Calculations on Bi3SbTe6 (space group P21/m) with r²SCAN+rVV10 yield a magnetic moment of 0.00 μB/atom. Calculations on Sr15MgGe16O48 (space group Cm) with r²SCANh yield a magnetic moment of 0.00 μB/atom. Calculations on Co$_{3}$GaSnS$_{2}$ (space group R$\bar{3}$m) with r²SCAN+rVV10 yield a magnetic moment of 0.00 μB/atom. Calculations on Ca$_{6}$Zn$_{2}$O (space group P2$_{1}$/c) with r²SCAN+rVV10 yield a magnetic moment of 0.00 μB/atom.